Calculated properties

| Compound | Space group | Case | Functional | Mean nearest-neighbor separation [angstrom] | Slab thickness between the outermost nuclei [angstrom] | Minimum nearest-neighbour distance [angstrom] |
|---|---|---|---|---|---|---|
| Zr5In3(110) surface | Fmmm, no. 69 | slab thickness = 7.6 Å | DFT (r2SCAN) | 3.049 | 5.392 | 3.003 |
| Y2Ni3B6 | Cmmm | (010) surface, 12.9 Å film | DFT (r2SCAN) | 1.977 | 12.19 | 1.647 |
| SrO2(110) surface | Immm, no. 71 | slab thickness = 9.1 Å | hybrid DFT (HSE06) | 1.830 | 7.107 | 1.470 |
| TbPd2Ge2(100) surface | I4/mmm, no. 139 | slab thickness = 4.2 Å | DFT (PBEsol) | 2.525 | 2.695 | 2.446 |
| Sc2Cu2Sn(110) surface | Cmmm, no. 65 | slab thickness = 15.8 Å | DFT (r2SCAN) | 2.583 | 14.21 | 2.412 |
| TaPt2Se3Te3(010) surface | Cm, no. 8 | slab thickness = 7.7 Å | DFT (r2SCAN) | 2.488 | 7.149 | 2.365 |
| CrNi4(001) surface | I4/m, no. 87 | slab thickness = 5.2 Å | DFT (r2SCAN) | 2.416 | 3.958 | 2.386 |
| TaB(100) surface | Cmcm, no. 63 | slab thickness = 4.9 Å | DFT (r2SCAN) | 2.073 | 3.130 | 1.791 |